## a-InGaZnO$_4$ cooled at a rate of 3 × 10¹² K/s, Ga atom (bonded to 4 O; 3.06 Å from the defect) at an O vacancy with one H 3.4 Å away (charge -1; as H on metal; the missing O was bonded to 2 Ga and 2 Zn; the metals nearest to the vacant site are Zn at 1.3 Å, Zn at 1.6 Å, Ga at 2.3 Å, In at 2.8 Å and Ga at 3.2 Å)
HSE06 on r²SCAN geometries results
remark: such values missed their lab check; a learned potential made the glass; it may ionize in a larger cell; metals trap two of the electrons, and in HSE06 such forms are almost never as stable as charge +1; the sign means little, as η is near 1
quadrupole coupling C_Q of ⁷¹Ga: -6.7 MHz